Calculated properties

At the transition-state theory on rev-vdW-DF2//r2SCAN+rVV10 level, H2 adsorbed on amorphous WO3 with 4.1 OH per nm² (a model of tungsten's native oxide), carrying the product of O-H* + Ru(dmpd)2 → O-Ru(dmpd)* + Hdmpd (1.46 nm² periodic slab model) (remark: not checked against measurements; one patch of a glass that a learned potential made; the precursor's own reaction is doubtful) shows a kB T² d ln k_des/dT for molecular desorption at 250 °C of 0.34 eV, a log10 of the rate coefficient for molecular desorption in s⁻¹ at 150 °C of 11.5, a log10 of the rate coefficient for molecular desorption in s⁻¹ at 250 °C of 12.3, a log10 of the rate coefficient for molecular desorption in s⁻¹ at 350 °C of 12.8 and a log10 of the rate coefficient for molecular desorption in s⁻¹ at 450 °C of 13.2. At the transition-state theory on rev-vdW-DF2//r2SCAN+rVV10 level, the reaction MoCl5 → MoCl4* + Cl* at a full inhibitor layer of butanethiol (bound by BuSH → C4H9S* + ½ H2; 5.9 per nm²), less one molecule per cell, on bare (100) face of copper (lateral cell area 1.01 nm², under 10 Pa of gas) (remark: not checked against measurements; an inhibitor lifts off the surface, over an unknown barrier; from a constrained structure, not a true saddle; includes a rearrangement of the surface; the adsorbed precursor is ionized, so this holds only at about one per cell; the inhibitors move aside, over an unknown barrier; the product can fall back, so it assumes a further step that takes 1 s; the reference layer relaxed to a lower form; the top may be a constrained point on the way into the layer; with estimated vibrations) shows a log10 of the site-normalized net reaction rate in s⁻¹ at 250 °C, with competing channels neglected of -4.4, a log10 of the site-normalized net reaction rate in s⁻¹ at 400 °C, with competing channels neglected of -3.0 and a log10 of the site-normalized net reaction rate in s⁻¹ at 550 °C, with competing channels neglected of -3.2. According to r2SCAN+rVV10, bis(ethylcyclopentadienyl)ruthenium adsorbed on a full inhibitor layer of 2,2,6,6-tetramethyl-3,5-heptanedione (enol) (bound by Hthd → C11H19O2* + ½ H2; 1.7 per nm²), less one molecule per cell, on pristine (100) surface of TiN (1.78 nm² periodic slab model) has a minimum H(molecule)–Ti(surface) distance of 2.39 Å, a height of the precursor Ru atom above the topmost heavy atom of the undisturbed layer of -0.8 Å and a total Bader charge of the adsorbed molecule of -0.06 e. According to transition-state theory on rev-vdW-DF2//r2SCAN+rVV10, the reaction C8H17S* + H2 → OctSH + H* at a full inhibitor layer of 1-octanethiol (bound by OctSH → C8H17S* + ½ H2; 5.7 per nm²) on bare (0001) face of ruthenium (lateral cell area 1.57 nm², under 10 Pa of gas) (remark: r2SCAN+rVV10 missed its lab check on layers' densities and losses) has an Arrhenius desorption energy E_des of the gaseous product, T = 250 °C of 1.99 eV and a decadic logarithm of the rate constant for release of the gaseous product from the surface in s⁻¹ at 250 °C of 0.9. At the transition-state theory on optB88-vdW//r2SCAN+rVV10 level, HfI4 adsorbed on a full inhibitor layer of bis(dimethylamino)dimethylsilane (bound by SiMe2(NMe2)2 + H* → SiC4H12N* + C2H7N; 1.7 per nm²), less one molecule per cell, on a-HfO2 (6.7 OH/nm²) (1.19 nm² periodic slab model) (remark: not checked against measurements; one patch of a glass that a learned potential made; with estimated vibrations) shows a log10 of the rate coefficient for molecular desorption in s⁻¹ at 150 °C of 2.3, a log10 of the rate coefficient for molecular desorption in s⁻¹ at 250 °C of 5.5 and a log10 of the rate coefficient for molecular desorption in s⁻¹ at 350 °C of 7.6. According to transition-state theory on r2SCAN+rVV10, the reaction Ru(cymene)(chd·H)* + H2 → Ru(chd·H)(H2)* + cymene (with the co-reactant's H-H bond parted) on AlN(0001), with NH2 on three in four of the top Al atoms and NH3 on the rest, carrying the product of N-H* + Ru(cymene)(chd) → N-Ru(cymene)(chd·H)* (lateral cell area 1.00 nm², under 10 Pa of gas) (remark: not checked against measurements; a lower path may exist; crowded by its periodic images; the ligand could probably leave far faster unaided; the polar slab has an unscreened field; the precursor's own reaction is doubtful; the reference surface relaxed to a lower form) has a log10 kr (reverse reaction, kr in s⁻¹) at 250 °C of 2.9 and a log10 of the reaction probability at 250 °C of -1.5. According to r2SCAN+rVV10, H2 adsorbed on a full inhibitor layer of trimethoxy(phenyl)silane (bound by SiPh(OMe)3 → SiC9H13O3* + ½ H2; 1.3 per nm²) on bare (110) face of tungsten (1.48 nm² periodic slab model) (remark: some of the layer's molecules broke further as it was packed) has a minimum H(molecule)–C(surface) distance of 2.93 Å and a total Bader charge of the adsorbed molecule of -0.02 e. According to optB88-vdW//r2SCAN+rVV10, the reaction Ru(tmm)(CO)3 → Ru(tmm)(CO)2* + CO (Ru(tmm)(CO)3 = tricarbonyl(trimethylenemethane)ruthenium) at a full inhibitor layer of ethanol (bound by EtOH + OH* → C2H5O* + H2O; 5.7 per nm²) on wurtzite CoO(0001) with 5.7 bridging OH per nm² (a model of cobalt's native oxide) (1.40 nm² cell) (remark: not checked against measurements; from a constrained structure, not a true saddle; the inhibitors move aside, over an unknown barrier; this method nearly closes the oxide's gap) has a saddle-point energy relative to the isolated reactants of 3.51 eV, a barrier height measured from the adsorbed state of 4.01 eV and an ETS(inhibited) − ETS(uninhibited), each at its best site of 2.88 eV.